We ran DFT-r2SCAN on Al₂Ca₂BaSi₂ (space group No. 71) and found that its mean atomic volume is 27 Å³/atom.

When Sc10Ga3Sb3 (space group P-62m) is calculated with DFT-r2SCAN, the B0 is 80 GPa.

When BiTeCl (space group No. 186) is calculated with HSE06+D3, the magnetization M is 0.0 μB per atom.

When Al₃Ba₃N₅ (space group No. 2) is calculated with r2SCAN+rVV10, the magnetization M is 0.0 μB per atom.

We ran DFT-r2SCAN on MnFe5Al4 (space group Pmmm) and found that its crystal density is 5.73 g/cm^3, its formation energy with respect to competing phases is 81 meV atom⁻¹, its crystal binding energy relative to isolated atoms is 4.26 eV per atom and its density of states at the Fermi level is 0.47 per eV per atom.

We ran DFT-PBEsol on AlSc₃C₄ (space group No. 71) and found that its shear modulus G is 134 GPa and its Young modulus is 320 GPa.

We ran r2SCAN+rVV10 on Beᵢ in Zn₄MgTe₅ (space group No. 156) (remark: with the framework broken) and found that its binding energy Eb of one inserted Be atom is -2.39 eV.

When interstitial F in Nb2C (space group Pnma) is calculated with DFT-r2SCAN, the binding energy Eb of one inserted F atom is 2.11 eV, the ΔV on adding one F atom is 8.4 Å³ and the change in total magnetic moment of the cell on adding one F atom is 0.00 μB.

When Sr₂O₂F₂ (space group No. 12) is calculated with r2SCAN+rVV10, the mean atomic volume is 15 Å³/atom.

When Zr₂HfN (space group No. 20) (slab: large) is calculated with DFT-r2SCAN, the H adsorption energy (r2SCAN) is -1.37 eV.

We ran DFT-r2SCAN on Pd₁₃Rh₂ (space group No. 2) and found that its mean atomic volume is 15 Å³/atom.

We ran DFT-r2SCAN on Cu₃Ca₂ (space group No. 63) and found that its crystal density is 4.26 g/cm^3, its formation energy with respect to competing phases is 29 meV atom⁻¹, its crystal binding energy relative to isolated atoms is 3.25 eV per atom and its density of states at the Fermi level is 0.46 per eV per atom.